DFT results

compound & space group & method & result \\
\hline
LiSr8 & I4/mmm & DFT-r2SCAN & resistivity times mean free path along worst axis 64.1 ×10⁻¹⁶ Ω m² \\
CrW2Te2Se4 & Pc & r2SCAN+rVV10 & vibrational free energy (200 K) 9 meV/atom \\